Computed values

crystal & system & method & remark & result \\
\hline
HCl* → Cl* + H* on C-precovered Mo(110) (5.3 C/nm²) & 1.12 nm² cell & RPBE//rev-vdW-DF2 & an adsorbed state may be short-lived; the layer has a lower arrangement that the search missed; the saddle is mainly another motion than the bond's breaking & reaction barrier measured from the adsorbed reactant 0.00 eV \\
reaction Ru(chd)(CO)3* → Ru(cyclo[CH2CHCHCHCHCH])(CO)3* + H* on Ru(0001) precovered with 1.3 chd per nm² & 1.59 nm² cell, chd: 1,3-cyclohexadiene & optB88-vdW//rev-vdW-DF2 & the same calculation in rev-vdW-DF2 missed its lab check on clean surfaces' barriers; the search may have missed a lower arrangement of the layer & reaction barrier measured from the adsorbed reactant 0.55 eV; E$_{TS}$ − E(gas-phase reactant) -2.90 eV; transition-state energy relative to that on the clean surface, both referenced to the gas phase -0.04 eV \\